Calculated properties

rVV10 predicts that C2N2Se3 [No. 62] (at a pressure of 3 GPa) has a mean electron mass of 0.60 electron masses.
DFT (LDA) predicts that Co5Pd3 [R3m] (spins ferromagnetic) (remark: doubtful: it includes the strain energy of another functional's geometry) has an energy of formation of 0.15 eV per atom.